DFT results

[r2SCAN+rVV10] clean Ir(111) surface, surface Ir atom (bonded to 9 Ir, and to C of the adsorbate; 0.1 Å above the adsorbate-free surface's top heavy atom; one of 2 alike) beside the adsorbed product of the step Et* → CH2=CH2* + H* (earlier: Et is adsorbed alone), adsorbed at a surface density of 0.98 × 10¹⁴ per cm² (remark: the product may have lower forms): lower end of the Ir–Ir bond-length range = 2.69 Å, longest Ir–Ir bond = 2.76 Å, Ir–C bond length to the adsorbate = 2.14 Å